Calculated properties

When a Si atom (bonded to 2 F, and to N of the surface) of intact adsorbed SiF2 on β-Si₃N₄ (0001) with surface densities of 6.0 nm⁻² for NH₂ and 6.0 nm⁻² for NH (coverage 0.67 per nm²) is calculated with r²SCAN+rVV10 (remark: at best metastable, as a reacted form is lower), the shortest bond length Si-F is 1.64 Å, the longest bond length Si-F is 1.66 Å, the bond length Si-N (to the surface) is 1.97 Å and the height above the adsorbate-free surface's top heavy atom is 1.7 Å.